Simulation summary

## one rhodium atom on an unsupported 1T-phase PtS2 monolayer with one sulfur vacancy on the upper side, adsorbed from below
r²SCAN+rVV10 results
remark: this method missed its lab check
height above the mid-plane of the sheet: -2.40 Å

## one In atom on substrate-free monolayer 1H-MoSe2 with a Mo-centred vacancy including three of its first-shell Se atoms (cut from the top face), adsorbed from below
r²SCAN+rVV10 results
remark: this method missed its lab check
height above the mid-plane of the sheet: -2.91 Å

## one Au atom on free-standing single-layer trigonal-prismatic (1H) MoS2 with one top-face S vacancy, at 6% biaxial tensile strain, adsorption from the upper side, relaxed
r²SCAN+rVV10 results
remark: this method missed its lab check
height above the mid-plane of the sheet: 1.71 Å

## one Ag atom on substrate-free monolayer 1H-TaS2 with an isolated O_S point defect in the top S sublayer, adsorption from the upper side, relaxed
rev-vdW-DF2 results
remark: the same calculation in r2SCAN+rVV10 missed its lab check
height above the mid-plane of the sheet: 3.05 Å

## isolated Sr atom on defective free-standing ML 1H-WS2 (one V_S, upper S sublayer), at the highest point of the minimum-energy path through the sheet
r²SCAN+rVV10 results
height above the mid-plane of the sheet: -0.60 Å
Bader charge on the Sr atom: 1.16 e
Hirshfeld-partitioned spin magnetization on Sr: 0.00 μB
net spin magnetization: 0 μB
shortest Sr–S interatomic distance: 2.48 Å
shortest Sr–W interatomic distance: 2.49 Å

## one copper atom on an unsupported 1T-phase PtSe2 monolayer with one selenium vacancy on the upper side, adsorption from the upper side, relaxed
r²SCAN+rVV10 results
remark: this method missed its lab check
height above the mid-plane of the sheet: 1.23 Å

## one gallium atom on an unsupported 1T-phase ZrS2 monolayer with one sulfur vacancy on the upper side, adsorbed from below
r²SCAN+rVV10 results
remark: this method missed its lab check
height above the mid-plane of the sheet: -3.12 Å

## isolated In atom on defective free-standing ML 1H-MoTe2 (one V_Te, upper Te sublayer), at the highest point of the minimum-energy path through the sheet
r²SCAN+rVV10 results
height above the mid-plane of the sheet: -1.55 Å
Bader charge on the In atom: 0.32 e
Hirshfeld-partitioned spin magnetization on In: 0.01 μB
net spin magnetization: 1 μB
shortest In–Mo interatomic distance: 2.56 Å
shortest In–Te interatomic distance: 2.59 Å

## one Sn atom on substrate-free monolayer 1H-WS2 with a W-centred vacancy including three of its first-shell S atoms (cut from the top face), adsorbed from below
r²SCAN+rVV10 results
remark: this method missed its lab check
height above the mid-plane of the sheet: -2.72 Å

## one yttrium atom on an unsupported 1T-phase HfSe2 monolayer with one selenium vacancy on the upper side, at the highest point of the minimum-energy path through the sheet
r²SCAN+rVV10 results
height above the mid-plane of the sheet: -0.36 Å
Bader charge on the Y atom: 1.66 e
shortest Y–Se interatomic distance: 2.65 Å
shortest Y–Hf interatomic distance: 3.04 Å
E_def of the sheet: 4.59 eV

## one Rh atom on suspended single-layer 1H-MoS2 with a pair of neighbouring V_S in the upper face, at the highest point of the minimum-energy path through the sheet
r²SCAN+rVV10 results
height above the mid-plane of the sheet: -1.91 Å
Bader charge on the Rh atom: 0.19 e
Hirshfeld-partitioned spin magnetization on Rh: 0.35 μB
net spin magnetization: 1 μB
shortest Rh–S interatomic distance: 2.17 Å
shortest Rh–Mo interatomic distance: 2.26 Å

## one Li atom on free-standing monolayer 1H-MoS2 with one S vacancy in the upper face, at the transition state for passing through
r²SCAN+rVV10 results
height above the mid-plane of the sheet: 0.01 Å
Bader charge on the Li atom: 0.79 e
Hirshfeld-partitioned spin magnetization on Li: 0.08 μB
net spin magnetization: 3 μB
shortest Li–Mo interatomic distance: 2.17 Å
shortest Li–S interatomic distance: 2.31 Å

## single Na atom on freestanding monolayer h-BN with one N vacancy, adsorbed from below
r²SCAN+rVV10 results
remark: this method missed its lab check
height above the mid-plane of the sheet: -2.30 Å

## one Li atom on free-standing monolayer 1H-MoSe2 with one Se vacancy in the upper face, where it lands from below
r²SCAN+rVV10 results
remark: this method missed its lab check
height above the mid-plane of the sheet: -3.16 Å

## one Co adatom on free-standing monolayer h-BN with a Stone-Wales defect, adsorption from the upper side, relaxed
r²SCAN+rVV10 results
remark: this method missed its lab check; the atom heals the defect
height above the mid-plane of the sheet: 2.17 Å

## one Al atom on free-standing single-layer trigonal-prismatic (1H) MoS2 with one top-face S vacancy, at 4% biaxial tensile strain, adsorbed from below
r²SCAN+rVV10 results
remark: this method missed its lab check
height above the mid-plane of the sheet: -3.19 Å